Calculated properties

Calculations on tetragonal ordered HgTe$_{0.5}$Se$_{0.5}$ (P-4m2) with N12-SX yield an energy relative to the composition-weighted average of HgTe and HgSe in their F-43m forms of 12.66 meV per atom.